DFT results

| Formula | Case | Method | Remark | Result |
|---|---|---|---|---|
| CCCHCC* dissociation into CCHCC* and C* on Ru(10-11) | - | r²SCAN+rVV10//rev-vdW-DF2 | not checked against measurements | ΔE_rxn (species adsorbed separately) -0.82 eV |
| clean Si(001)-2×1 | reaction SbH3(g) → SbH2* + H* (dissociative adsorption) at neighbouring atoms of two dimers in one row (bare Si and bare Si), 2.36 nm² cell | RPBE//r²SCAN+rVV10 | not checked against measurements; a state with two lone dangling bonds may have a lower, spin-polarized form | energy change on going from the separated reactants to the product -1.67 eV |
| reaction Cu(Me-amd)* → Cu* + Me-amd* on Cu(111) | Me-amd: N,N'-dimethylacetamidinate | rev-vdW-DF2 | this method puts whole depositions too far uphill | ΔE_rxn (species adsorbed separately) 0.08 eV |
| methyl-terminated amorphous SiO2 with residual OH (2.8 Si-CH3 and 1.4 OH per nm²), a model of SiOCH | reaction O-[C3H9Si]* + Ru(EtCp)2 → O-Ru(EtCp)* + [C3H9Si]EtCp (Ru(EtCp)2 = bis(ethylcyclopentadienyl)ruthenium) at a full inhibitor layer of (dimethylamino)trimethylsilane (bound by SiMe3(NMe2) + H* → SiC3H9* + C2H7N; 0.7 per nm²), A = 1.45 nm² per cell | r²SCAN+rVV10 | not checked against measurements; one patch of a glass that a learned potential made; the slab may have a lower form | energy change of reaction from isolated reactants to adsorbed products 2.45 eV; reaction energy including product desorption, relative to the separated reactants 3.54 eV |
| reaction Al(CH3CH(CH2)CH3)3* + Ti(N(CH3)2)2Cl2* → Al(CH3CH(CH2)CH3)3Cl* + Ti(N(CH3)2)2Cl* on Al-terminated Al3Ti(110) | - | optB88-vdW//rev-vdW-DF2 | this method puts whole depositions too far uphill | ΔE_rxn (species adsorbed separately) -0.05 eV |
| surface reaction NH3_ads → NH2_ads + H_ads on Mo(110) with 1.1 × 10¹⁴ cm⁻² of preadsorbed C6H6 | in-plane cell area 1.75 nm² | rev-vdW-DF2 | not checked against measurements | ΔE_rxn (species adsorbed separately) -0.88 eV |
| CH2C(O)CHCC* → CCCHCO* + CH2* on Si-terminated CoSi2(111) | - | rev-vdW-DF2 | not checked against measurements | ΔE_rxn (species adsorbed separately) 0.81 eV |
| HCHO(a) → HCO(a) + H(a) step on the C49-TiSi2(021) slab terminated by Si (bulk cell with a < c < b) | - | r²SCAN+rVV10//rev-vdW-DF2 | not checked against measurements; the surface itself rearranges | ΔE_rxn (species adsorbed separately) 0.44 eV |
| Cu2O(100) with 5.6 bridging OH/nm² (model of native copper oxide) | reaction H2 → H* + H*, A = 1.43 nm² per cell | optB88-vdW//r²SCAN+rVV10 | not checked against measurements | energy change of reaction from isolated reactants to adsorbed products 0.14 eV |
| the reaction Al(N(CH3)2)3Cl* → Al(N(CH3)2)3* + Cl* on Al/Co-terminated CoAl(110) | - | RPBE//rev-vdW-DF2 | this method puts whole depositions too far uphill | ΔE_rxn (species adsorbed separately) -0.93 eV |
| surface reaction CHCHCHCCHCO(ads) + O(ads) → CCHCHCCHCO(ads) + OH(ads) on Ir(111) | - | rev-vdW-DF2 | not checked against measurements | ΔE_rxn (species adsorbed separately) 0.29 eV |
| Si(001)-(2×1) with its surface layer replaced by Ge, otherwise H-covered | reaction SnH2* → Sn* + H2(g) (elimination from an adsorbed fragment; the group's H leaves with one of its own H atoms) bridging neighbouring atoms of two dimers in one row (Ge and Ge), A = 2.36 nm² per surface cell | HSE06-D3(BJ)//r²SCAN+rVV10 with a CCSD(T) cluster correction | not checked against measurements | reaction energy including product desorption 0.40 eV; energy change of reaction up to the adsorbed products 0.31 eV; energy cost of desorbing the gaseous product from the surface 0.09 eV |
| I-transfer step from adsorbed WI2 to the W(110) surface, WI2* → WI* + I* | - | rev-vdW-DF2 | this method puts whole depositions too far uphill; a bond is so stretched that an adsorbate may be little more than its pieces; a pose with a barely broken bond is lower | ΔE_rxn (species adsorbed separately) 0.22 eV |
| bare TiN(100) | reaction [C4H9S]* + Ru(dmbd)(CO)3 → [C4H9S]Ru(dmbd)(CO)2* + CO (Ru(dmbd)(CO)3 = tricarbonyl(2,3-dimethylbutadiene)ruthenium) at a full inhibitor layer of butanethiol (bound by BuSH → C4H9S* + ½ H2; 5.6 per nm²), less one molecule per cell,, 1.78 nm² cell | r²SCAN+rVV10 | not checked against measurements; a spectator ligand has slipped on or left its metal; the reference layer relaxed to a lower form; the separated products may be too high | reaction energy including product desorption, relative to the separated reactants 2.08 eV |
| surface reaction between Rh(PF3)2* and AlH3Cl* giving RhH(PF3)2* and AlH2Cl* on rhodium (111) | - | RPBE//rev-vdW-DF2 | this method puts whole depositions too far uphill; a bond is so stretched that an adsorbate may be little more than its pieces; a ligand is bound by another atom than usual | ΔE_rxn (species adsorbed separately) 0.02 eV |
| amorphous Al2O3 with 7.2 OH per nm² | reaction O-H* + Ru(tmm)(CO)3 → O-Ru(CO)3(tmm·H)* (Ru(tmm)(CO)3 = tricarbonyl(trimethylenemethane)ruthenium) at a full inhibitor layer of bis(dimethylamino)dimethylsilane (bound by SiMe2(NMe2)2 + H* → SiC4H12N* + C2H7N; 1.8 per nm²), less one molecule per cell,, 1.11 nm² cell | HSE06-D3(BJ)//r²SCAN+rVV10 | not checked against measurements; one patch of a glass that a learned potential made; the slab has a lower form | energy change of reaction from isolated reactants to adsorbed products -0.09 eV |